First-principles data

PET-OMat-S (machine-learned potential) gives ZrZnCoAl (F-43m) an incompressibility of 134 GPa. SOGGA predicts that Li2AgZn (P4/mmm) (at 6 GPa) has a calculated VBM–CBM gap of 0.00 eV. BLYP gives Mg₃AlGaS₆ (R3m) a formation energy from the elements of -1.23 eV/atom. SevenNet-l3i5 (machine-learned potential) predicts that ScAgCd₂ (Fm3̄m) (+1.6% biaxial strain in the (111) plane) (remark: without LO-TO splitting) has a maximum zone-center phonon frequency (no LO-TO splitting) of 163 cm^-1. MACE-MPA-0 (machine-learned potential) predicts that Ti₂TaGe₃ (P2/m) has a formation energy from the elements of -0.25 eV/atom. GGA-PBEsol gives InSb₂Te (P1̄) a distance from Sb to its farthest first-shell neighbor of 3.326 Å. PET-OMAD-S (machine-learned potential) gives CaTaGe (P4/nmm) a volume per atom of 21.3 Å3/atom. GGA-PBEsol gives CuAl2PS2 (I-4m2) (remark: doubtful) a static dielectric constant ε0 of 9.6. HSE predicts that CaHg2Cd2S5 (Imm2) has a formation energy from the elements of -0.81 eV/atom. rev-vdW-DF2 gives Sc3Ru2Pt (Cmmm) (on the lattice of Sc3Ru2Ni) a DOS near EF (about ±0.2 eV) of 0.415 states/eV per atom. GGA-PBEsol gives NbHf₂SiC₄ (P3m1) (on the lattice of NbTi2SiC4) a DOS near EF (about ±0.2 eV) of 0.348 states/eV per atom. r²SCAN+D3(BJ)+SOC predicts that LuZrCu₂Ga₂ (P6̄m2) has a DOS near EF (about ±0.2 eV) of 0.680 states/eV per atom.